Simulation summary

compound & symmetry & functional & result \\
\hline
PdAg3Zn4 & Pmna & r²SCAN & interband part of Im ε(ω) at a photon energy of 0.5 eV 99; interband part of Im ε(ω) at a photon energy of 0.75 eV 67; interband part of Im ε(ω) at a photon energy of 1 eV 39; interband part of Im ε(ω) at a photon energy of 1.25 eV 19; interband part of Im ε(ω) at a photon energy of 1.5 eV 13; interband part of Im ε(ω) at a photon energy of 2 eV 10 \\
orthorhombic GaMg$_{6}$Si$_{2}$ & Immm, No. 71 & r²SCAN & interband part of Im ε(ω) at a photon energy of 3 eV 15; interband part of Im ε(ω) at a photon energy of 5 eV 3.2 \\
orthorhombic SnAg & Cmcm, No. 63 & r²SCAN & interband part of Im ε(ω) at a photon energy of 3 eV 9.8; interband part of Im ε(ω) at a photon energy of 5 eV 3.3 \\
tetragonal americium oxybromide & P4/nmm, No. 129 & r²SCAN & interband part of Im ε(ω) at a photon energy of 0.5 eV 3.6; interband part of Im ε(ω) at a photon energy of 0.75 eV 3.6; interband part of Im ε(ω) at a photon energy of 1 eV 2.3; interband part of Im ε(ω) at a photon energy of 1.25 eV 1.3; interband part of Im ε(ω) at a photon energy of 1.5 eV 0.89; interband part of Im ε(ω) at a photon energy of 2 eV 0.16 \\
rhombohedral Rh$_{7}$Ba$_{3}$Si$_{2}$ & R$\bar{3}$m, No. 166 & r²SCAN & interband part of Im ε(ω) at a photon energy of 0.5 eV 61; interband part of Im ε(ω) at a photon energy of 0.75 eV 54; interband part of Im ε(ω) at a photon energy of 1 eV 52; interband part of Im ε(ω) at a photon energy of 1.25 eV 37; interband part of Im ε(ω) at a photon energy of 1.5 eV 24; interband part of Im ε(ω) at a photon energy of 2 eV 16 \\
Mg2TiRh4Ge & P4/mmm & r²SCAN & interband part of Im ε(ω) at a photon energy of 3 eV 18; interband part of Im ε(ω) at a photon energy of 5 eV 9.3 \\
orthorhombic Al$_{5}$Zn$_{3}$Ca$_{2}$ & Ibam, No. 72 & r²SCAN & interband part of Im ε(ω) at a photon energy of 3 eV 24; interband part of Im ε(ω) at a photon energy of 5 eV 4.6 \\
rhombohedral Al$_{4}$Ag$_{3}$ & R$\bar{3}$m, No. 166 & r²SCAN & interband part of Im ε(ω) at a photon energy of 3 eV 10; interband part of Im ε(ω) at a photon energy of 5 eV 2.7 \\
tetragonal CoTaTi$_{2}$ & P4/mmm, No. 123 & r²SCAN & interband part of Im ε(ω) at a photon energy of 0.5 eV 63; interband part of Im ε(ω) at a photon energy of 0.75 eV 53; interband part of Im ε(ω) at a photon energy of 1 eV 41; interband part of Im ε(ω) at a photon energy of 1.25 eV 37; interband part of Im ε(ω) at a photon energy of 1.5 eV 35; interband part of Im ε(ω) at a photon energy of 2 eV 23 \\
tetragonal Au$_{3}$AcSi & I4mm, No. 107 & r²SCAN & interband part of Im ε(ω) at a photon energy of 0.5 eV 23; interband part of Im ε(ω) at a photon energy of 0.75 eV 26; interband part of Im ε(ω) at a photon energy of 1 eV 31; interband part of Im ε(ω) at a photon energy of 1.25 eV 31; interband part of Im ε(ω) at a photon energy of 1.5 eV 47; interband part of Im ε(ω) at a photon energy of 2 eV 14 \\
monoclinic Ga$_{5}$Cu$_{2}$Sc$_{4}$ & P2/m, No. 10 & r²SCAN & interband part of Im ε(ω) at a photon energy of 0.5 eV 75; interband part of Im ε(ω) at a photon energy of 0.75 eV 51; interband part of Im ε(ω) at a photon energy of 1 eV 34; interband part of Im ε(ω) at a photon energy of 1.25 eV 21; interband part of Im ε(ω) at a photon energy of 1.5 eV 18; interband part of Im ε(ω) at a photon energy of 2 eV 16 \\
Ca2Pd2ZnAl & Ibam & r²SCAN & interband part of Im ε(ω) at a photon energy of 0.5 eV 83; interband part of Im ε(ω) at a photon energy of 0.75 eV 52; interband part of Im ε(ω) at a photon energy of 1 eV 35; interband part of Im ε(ω) at a photon energy of 1.25 eV 22; interband part of Im ε(ω) at a photon energy of 1.5 eV 15; interband part of Im ε(ω) at a photon energy of 2 eV 13 \\
tetragonal GaPd$_{4}$Y$_{5}$ & P4/mmm, No. 123 & r²SCAN & interband part of Im ε(ω) at a photon energy of 0.5 eV 73; interband part of Im ε(ω) at a photon energy of 0.75 eV 35; interband part of Im ε(ω) at a photon energy of 1 eV 21; interband part of Im ε(ω) at a photon energy of 1.25 eV 17; interband part of Im ε(ω) at a photon energy of 1.5 eV 15; interband part of Im ε(ω) at a photon energy of 2 eV 11 \\
trigonal Zn$_{3}$MgY$_{2}$ & P$\bar{3}$m1, No. 164 & r²SCAN & interband part of Im ε(ω) at a photon energy of 0.5 eV 93; interband part of Im ε(ω) at a photon energy of 0.75 eV 44; interband part of Im ε(ω) at a photon energy of 1 eV 33; interband part of Im ε(ω) at a photon energy of 1.25 eV 22; interband part of Im ε(ω) at a photon energy of 1.5 eV 18; interband part of Im ε(ω) at a photon energy of 2 eV 20 \\
Ca2Ru2B2C & C2/m & r²SCAN & interband part of Im ε(ω) at a photon energy of 0.5 eV 31; interband part of Im ε(ω) at a photon energy of 0.75 eV 22; interband part of Im ε(ω) at a photon energy of 1 eV 16; interband part of Im ε(ω) at a photon energy of 1.25 eV 13; interband part of Im ε(ω) at a photon energy of 1.5 eV 13; interband part of Im ε(ω) at a photon energy of 2 eV 9.3 \\
monoclinic Al$_{3}$Ir$_{2}$Sr$_{2}$ & C2/m, No. 12 & r²SCAN & interband part of Im ε(ω) at a photon energy of 0.5 eV 62; interband part of Im ε(ω) at a photon energy of 0.75 eV 42; interband part of Im ε(ω) at a photon energy of 1 eV 31; interband part of Im ε(ω) at a photon energy of 1.25 eV 25; interband part of Im ε(ω) at a photon energy of 1.5 eV 19; interband part of Im ε(ω) at a photon energy of 2 eV 9.7 \\
monoclinic GaAu$_{3}$Ca$_{2}$ & Cm, No. 8 & r²SCAN & interband part of Im ε(ω) at a photon energy of 0.5 eV 92; interband part of Im ε(ω) at a photon energy of 0.75 eV 53; interband part of Im ε(ω) at a photon energy of 1 eV 34; interband part of Im ε(ω) at a photon energy of 1.25 eV 22; interband part of Im ε(ω) at a photon energy of 1.5 eV 16; interband part of Im ε(ω) at a photon energy of 2 eV 12 \\
rhombohedral Zn$_{8}$Ag$_{6}$Mg & R$\bar{3}$, No. 148 & r²SCAN & interband part of Im ε(ω) at a photon energy of 0.5 eV 97; interband part of Im ε(ω) at a photon energy of 0.75 eV 74; interband part of Im ε(ω) at a photon energy of 1 eV 67; interband part of Im ε(ω) at a photon energy of 1.25 eV 47; interband part of Im ε(ω) at a photon energy of 1.5 eV 31; interband part of Im ε(ω) at a photon energy of 2 eV 15 \\
ScNbP & Pnma & r²SCAN & interband part of Im ε(ω) at a photon energy of 0.5 eV 27; interband part of Im ε(ω) at a photon energy of 0.75 eV 32; interband part of Im ε(ω) at a photon energy of 1 eV 26; interband part of Im ε(ω) at a photon energy of 1.25 eV 24; interband part of Im ε(ω) at a photon energy of 1.5 eV 23; interband part of Im ε(ω) at a photon energy of 2 eV 23 \\
tetragonal AuCu$_{3}$Ti$_{4}$ & P4mm, No. 99 & r²SCAN & interband part of Im ε(ω) at a photon energy of 3 eV 14; interband part of Im ε(ω) at a photon energy of 5 eV 10 \\
orthorhombic Pt$_{5}$PdZr$_{2}$ & Pbam, No. 55 & r²SCAN & interband part of Im ε(ω) at a photon energy of 0.5 eV 0.60; interband part of Im ε(ω) at a photon energy of 0.75 eV 3.3; interband part of Im ε(ω) at a photon energy of 1 eV 10; interband part of Im ε(ω) at a photon energy of 1.25 eV 17; interband part of Im ε(ω) at a photon energy of 1.5 eV 27; interband part of Im ε(ω) at a photon energy of 2 eV 38 \\
orthorhombic Zn$_{10}$Ag$_{2}$La & Fmmm, No. 69 & r²SCAN & interband part of Im ε(ω) at a photon energy of 3 eV 10; interband part of Im ε(ω) at a photon energy of 5 eV 4.9 \\
Ba3Zr2S6 & R-3c & r²SCAN+rVV10 & interband part of Im ε(ω) at a photon energy of 0.5 eV 24; interband part of Im ε(ω) at a photon energy of 0.75 eV 8.1; interband part of Im ε(ω) at a photon energy of 1 eV 3.3; interband part of Im ε(ω) at a photon energy of 1.25 eV 1.4; interband part of Im ε(ω) at a photon energy of 1.5 eV 0.76; interband part of Im ε(ω) at a photon energy of 2 eV 0.58 \\
BaBiAs2 & C2/m & r²SCAN+rVV10 & interband part of Im ε(ω) at a photon energy of 3 eV 15; interband part of Im ε(ω) at a photon energy of 5 eV 8.3 \\
orthorhombic Bi$_{3}$Zn$_{2}$Sr$_{2}$ & Cmcm, No. 63 & r²SCAN+rVV10 & interband part of Im ε(ω) at a photon energy of 3 eV 17; interband part of Im ε(ω) at a photon energy of 5 eV 6.2 \\
monoclinic Al$_{5}$Ga$_{5}$Ag$_{2}$ & C2/m, No. 12 & r²SCAN & interband part of Im ε(ω) at a photon energy of 3 eV 9.3; interband part of Im ε(ω) at a photon energy of 5 eV 2.2 \\
cubic PdCo$_{4}$Ta & F$\bar{4}$3m, No. 216 & r²SCAN & interband part of Im ε(ω) at a photon energy of 0.5 eV 67; interband part of Im ε(ω) at a photon energy of 0.75 eV 68; interband part of Im ε(ω) at a photon energy of 1 eV 55; interband part of Im ε(ω) at a photon energy of 1.25 eV 43; interband part of Im ε(ω) at a photon energy of 1.5 eV 35; interband part of Im ε(ω) at a photon energy of 2 eV 21 \\
rhombohedral PtRh$_{8}$La$_{3}$ & R$\bar{3}$m, No. 166 & r²SCAN & interband part of Im ε(ω) at a photon energy of 3 eV 16; interband part of Im ε(ω) at a photon energy of 5 eV 8.5 \\
monoclinic Nb$_{2}$AgTe$_{4}$ & Pm, No. 6 & r²SCAN+rVV10 & interband part of Im ε(ω) at a photon energy of 0.5 eV 17; interband part of Im ε(ω) at a photon energy of 0.75 eV 15; interband part of Im ε(ω) at a photon energy of 1 eV 13; interband part of Im ε(ω) at a photon energy of 1.25 eV 11; interband part of Im ε(ω) at a photon energy of 1.5 eV 10; interband part of Im ε(ω) at a photon energy of 2 eV 7.7 \\
orthorhombic In$_{4}$PtRhBa$_{2}$ & Amm2, No. 38 & r²SCAN & interband part of Im ε(ω) at a photon energy of 0.5 eV 47; interband part of Im ε(ω) at a photon energy of 0.75 eV 42; interband part of Im ε(ω) at a photon energy of 1 eV 27; interband part of Im ε(ω) at a photon energy of 1.25 eV 27; interband part of Im ε(ω) at a photon energy of 1.5 eV 18; interband part of Im ε(ω) at a photon energy of 2 eV 14 \\
orthorhombic Al$_{6}$YSr & Pmm2, No. 25 & r²SCAN & interband part of Im ε(ω) at a photon energy of 0.5 eV 85; interband part of Im ε(ω) at a photon energy of 0.75 eV 43; interband part of Im ε(ω) at a photon energy of 1 eV 36; interband part of Im ε(ω) at a photon energy of 1.25 eV 37; interband part of Im ε(ω) at a photon energy of 1.5 eV 37; interband part of Im ε(ω) at a photon energy of 2 eV 30 \\
orthorhombic Ag$_{10}$Pd$_{2}$Ca & Fmmm, No. 69 & r²SCAN & interband part of Im ε(ω) at a photon energy of 0.5 eV 91; interband part of Im ε(ω) at a photon energy of 0.75 eV 51; interband part of Im ε(ω) at a photon energy of 1 eV 22; interband part of Im ε(ω) at a photon energy of 1.25 eV 13; interband part of Im ε(ω) at a photon energy of 1.5 eV 11; interband part of Im ε(ω) at a photon energy of 2 eV 7.2 \\